Computed values

Crystal & Theory & Shortest C–Rh bond length between adsorbate and surface [Å] & Shortest Si–Rh bond length between adsorbate and surface [Å] & r(C–Si) within the adsorbate [Å] \\
\hline
SiC adsorbed on Rh(211) & rev-vdW-DF2 & 1.94 & 2.41 & 1.96 \\